{"compound": "TiCl4 on Si-terminated C54 TiSi2(111) with 17.6 preadsorbed H atoms per nm²", "system": "simulation cell of 1.36 nm² in the surface plane", "method": "RPBE//rev-vdW-DF2", "remark": "the layer has a lower arrangement that the search missed; the search may have missed a lower arrangement of the layer; may include a further rebuilding of the surface; a rough estimate, and no saddle; the path's top lies elsewhere", "E_pen through the adlayer (relative to the gas phase) [eV]": 1.42}